Calculated properties

| Formula | Space group | System | Theory | Remark | Calculated band-gap energy [eV] | measured |
|---|---|---|---|---|---|---|
| SnMoSe4 | P3m1, No. 156 | - | DFT-LDA | - | 0.00 | - |
| ordered Ga0.625Al0.375N | Cm, No. 8 | ordered, space group Cm, 58% unlike pairs | HSE06@PBE | - | 3.82 | - |
| CdGa2GeN4 | I-4 | +1.5% biaxial strain in the (001) plane, other dimensions held | HSE06@PBE | - | 1.88 | - |
| lutetium tantalate | I41/amd, No. 141 | - | r2SCAN+rVV10 | - | 4.85 | - |
| 24R-silicon carbide | R3m, No. 160 | ε_biax = -2.4% in the (0001) plane | GFN1-xTB (tight binding) | - | 2.01 | unstrained SiC (24R, R3m): band gap 2.73 eV (indirect, exciton energy gap (exciton binding energy not added), low temperature, optical absorption and luminescence) |
| FeZn5Te6 | P3m1, No. 156 | - | DFT (PBEsol) | - | 0.00 | - |
| PbHgSeTe | P3m1, No. 156 | - | DFT (PBE) | doubtful: the gap is so narrow that the bands may be crossed or inverted | 0.14 | - |
| GeIn2STe3 | R3m, No. 160 | - | rev-vdW-DF2 | - | 0.00 | - |